amorphous Al₂O₃ surface with an OH density of 7.2 nm⁻², methoxytrimethylsilane adsorbed, 1.11 nm² cell by HSE06-D3(BJ)//r²SCAN+rVV10 (remark: not checked against measurements; one patch of a glass that a learned potential made; the slab has a lower form) => molecular E_ads, negative for exothermic adsorption -1.17 eV